Calculations on HfNi2Ge [P63/mmc] with LAK (remark: doubtful: it includes the strain energy of another functional's geometry) yield a ΔHf of -0.53 eV per atom.
Calculations on rhombohedral KNbO3 [R3m] with r²SCAN+D3(BJ)-ATM yield a static dielectric constant κ of 37.5. As measured, KNbO3 (perovskite, Amm2) has a static permittivity of 700 (298 K).
Calculations on Ag2HfZn3 [#123] with GGA-PBEsol yield a ΔHf of -0.12 eV per atom.
With r²SCAN, we obtain for Au3In [#59] (+1.5% biaxial strain in the (001) plane, other dimensions held) an average nearest-neighbour interatomic distance of 2.942 Å, a minimum first-shell coordination distance d_min of In of 2.946 Å and a longest In bond length in the first coordination shell of 3.056 Å.
Calculations on LuSbI6 [#5] (+1% biaxial strain in the (001) plane) with rVV10 (remark: without LO-TO splitting) yield an ω_max(Γ) of 150 1/cm.
With PET-OMAD-S (machine-learned potential), we obtain for Mg2SnGeSe6 [R3] a mean atomic volume of 23.2 Å3/atom.
With PET-MAD-S 1.6 (machine-learned potential), we obtain for BaZrN2 [#122] a ΔHf of -1.48 eV per atom.
With PET-OMAD-S (machine-learned potential), we obtain for TiNbVW [#216] a VRH shear modulus G of 29.10 GPa, a VRH Young's modulus of 82.59 GPa, a C11 of 219.5 GPa, a C12 of 145.5 GPa, a C44 of 24.77 GPa and a Voigt-Reuss-Hill Poisson ratio ν_VRH of 0.419.
With GGA-PBEsol, we obtain for ZrNbAlC [P63mc] (remark: without LO-TO splitting) an ω_max(Γ) of 618 1/cm.
With r²SCAN, we obtain for Cs2SrRuO6 [#225] a lowest optical-branch frequency at the BZ center (negative for an imaginary mode) of 84.79 1/cm.
Calculations on NiIn2 [#225] (on the lattice of PdIn2) with GGA-PBEsol (remark: without LO-TO splitting) yield an ω_max(Γ) of 135 1/cm.
With r²SCAN-L, we obtain for Y2SnMoO8 [I-4] a mean atomic volume of 12.5 Å3/atom.
With HISS, we obtain for Be2Nb [P6/mmm] an incompressibility of 175 GPa.
With HSE, we obtain for Zr2S [P63/mmc] (+0.75% uniaxial strain along [0001]) a lowest optical-branch frequency at the BZ center (negative for an imaginary mode) of 87.95 1/cm.
Calculations on Ni4Ga3Ge [#123] with r²SCAN yield a lowest optical-branch frequency at the BZ center (negative for an imaginary mode) of 61.85 1/cm.
With GGA-PBEsol, we obtain for Hf2ZrTaSi2 [#42] an isotropic aggregate VP of 5.398 km/s, a polycrystalline shear wave velocity of 3.242 km/s and a ΘD (elastic) of 410.2 K.